Within r²SCAN+rVV10, Cs₄Au₂BiAs in Amm2 is found to have a Bader volume averaged over Cs sites of 39.4 Å^3, a Bader volume averaged over Au sites of 34.2 Å^3, a Bader volume averaged over Bi sites of 47.3 Å^3 and a Bader volume averaged over As sites of 37.7 Å^3.

Within r²SCAN+rVV10, C₁₄H₁₈Cl₄ in P2₁/c is found to have a Bader volume averaged over C sites of 9.2 Å^3, a Bader volume averaged over H sites of 6.2 Å^3 and a Bader volume averaged over Cl sites of 29.9 Å^3.

Ca₂CuZn₃Al₄ in P4̄m2 was studied in r²SCAN, where its Bader volume averaged over Ca sites equals 14.4 Å^3, its Bader volume averaged over Cu sites equals 22.4 Å^3, its Bader volume averaged over Zn sites equals 25.8 Å^3 and its Bader volume averaged over Al sites equals 15.0 Å^3.

LaGa2Br5 in C2/c was studied in r²SCAN+rVV10, where its Bader volume averaged over La sites equals 21.9 Å^3, its Bader volume averaged over Ga sites equals 23.9 Å^3 and its Bader volume averaged over Br sites equals 39.9 Å^3.

Hf₂FeRh in Fm3̄m was studied in r²SCAN, where its Bader volume averaged over Hf sites equals 13.7 Å^3, its Bader volume averaged over Fe sites equals 16.8 Å^3 and its Bader volume averaged over Rh sites equals 22.1 Å^3.

Within r²SCAN, BaLaCuS₃ in Pnma is found to have a Bader volume averaged over Ba sites of 26.0 Å^3, a Bader volume averaged over La sites of 21.2 Å^3, a Bader volume averaged over Cu sites of 13.8 Å^3 and a Bader volume averaged over S sites of 28.8 Å^3.

ordered Sr₀.₅Ca₀.₅NiIn₂ in Amm2 was studied in r²SCAN, where its Bader volume averaged over Sr sites equals 19.1 Å^3, its Bader volume averaged over Ca sites equals 15.0 Å^3, its Bader volume averaged over Ni sites equals 19.0 Å^3 and its Bader volume averaged over In sites equals 26.6 Å^3.

Within r²SCAN, K₂Ca₄Si₈O₂₁ in P1̄ is found to have a Bader volume averaged over K sites of 20.0 Å^3, a Bader volume averaged over Ca sites of 12.5 Å^3, a Bader volume averaged over Si sites of 2.8 Å^3 and a Bader volume averaged over O sites of 17.5 Å^3.

Zr6Fe2Al in Immm was studied in r²SCAN, where its Bader volume averaged over Zr sites equals 19.0 Å^3, its Bader volume averaged over Fe sites equals 21.1 Å^3 and its Bader volume averaged over Al sites equals 24.7 Å^3.

Within r²SCAN, La3RuPt2Sn3 in P-62m is found to have a Bader volume averaged over La sites of 21.4 Å^3, a Bader volume averaged over Ru sites of 21.7 Å^3, a Bader volume averaged over Pt sites of 27.6 Å^3 and a Bader volume averaged over Sn sites of 23.8 Å^3.

Within r²SCAN, MgNiZn3 in P1 is found to have a Bader volume averaged over Mg sites of 6.2 Å^3, a Bader volume averaged over Ni sites of 16.1 Å^3 and a Bader volume averaged over Zn sites of 16.3 Å^3.

Ba2CeTaO6 in C2/m was studied in r²SCAN+U, where its Bader volume averaged over Ba sites equals 23.6 Å^3, its Bader volume averaged over Ce sites equals 17.0 Å^3, its Bader volume averaged over Ta sites equals 9.0 Å^3 and its Bader volume averaged over O sites equals 14.4 Å^3.

Within r²SCAN, Mg₃Pd₂Ag₃ in P6̄2m is found to have a Bader volume averaged over Mg sites of 5.9 Å^3, a Bader volume averaged over Pd sites of 25.6 Å^3 and a Bader volume averaged over Ag sites of 22.8 Å^3.

FeCoRhIr in Pmmm was studied in r²SCAN, where its Bader volume averaged over Fe sites equals 9.6 Å^3, its Bader volume averaged over Co sites equals 10.1 Å^3, its Bader volume averaged over Rh sites equals 15.1 Å^3 and its Bader volume averaged over Ir sites equals 17.3 Å^3.

Within r²SCAN, MgZn4Ge in F-43m is found to have a Bader volume averaged over Mg sites of 6.7 Å^3, a Bader volume averaged over Zn sites of 17.1 Å^3 and a Bader volume averaged over Ge sites of 22.8 Å^3.

Sc₅Nb in Cmmm was studied in r²SCAN, where its Bader volume averaged over Sc sites equals 18.6 Å^3 and its Bader volume averaged over Nb sites equals 46.8 Å^3.

YbTl3 in Pm-3m was studied in r²SCAN, where its Bader volume averaged over Yb sites equals 18.4 Å^3 and its Bader volume averaged over Tl sites equals 29.9 Å^3.

Within r²SCAN, LiBa2AlSi2 in Ibam is found to have a Bader volume averaged over Li sites of 3.8 Å^3, a Bader volume averaged over Ba sites of 30.8 Å^3, a Bader volume averaged over Al sites of 10.6 Å^3 and a Bader volume averaged over Si sites of 41.8 Å^3.

Sr₂ZrGeS₅ in Cmc2₁ was studied in r²SCAN, where its Bader volume averaged over Sr sites equals 19.2 Å^3, its Bader volume averaged over Zr sites equals 13.0 Å^3, its Bader volume averaged over Ge sites equals 18.7 Å^3 and its Bader volume averaged over S sites equals 30.3 Å^3.

Within r²SCAN, La2Pt4GaSb3 in P-4m2 is found to have a Bader volume averaged over La sites of 22.5 Å^3, a Bader volume averaged over Pt sites of 24.1 Å^3, a Bader volume averaged over Ga sites of 15.4 Å^3 and a Bader volume averaged over Sb sites of 21.0 Å^3.

Sc₂Ti₄Ga₃N₃ in C2/c was studied in r²SCAN, where its Bader volume averaged over Sc sites equals 10.8 Å^3, its Bader volume averaged over Ti sites equals 9.8 Å^3, its Bader volume averaged over Ga sites equals 22.3 Å^3 and its Bader volume averaged over N sites equals 12.2 Å^3.

Ba(OCN)I in Pnma was studied in r²SCAN, where its Bader volume averaged over Ba sites equals 26.7 Å^3, its Bader volume averaged over C sites equals 6.1 Å^3, its Bader volume averaged over O sites equals 17.0 Å^3, its Bader volume averaged over N sites equals 19.7 Å^3 and its Bader volume averaged over I sites equals 49.8 Å^3.

Within r²SCAN, CrRuIr4 in C2/m is found to have a Bader volume averaged over Cr sites of 8.9 Å^3, a Bader volume averaged over Ru sites of 13.1 Å^3 and a Bader volume averaged over Ir sites of 15.3 Å^3.

Within r²SCAN, Mg₂RhIr in Cm is found to have a Bader volume averaged over Mg sites of 5.4 Å^3, a Bader volume averaged over Rh sites of 23.6 Å^3 and a Bader volume averaged over Ir sites of 26.7 Å^3.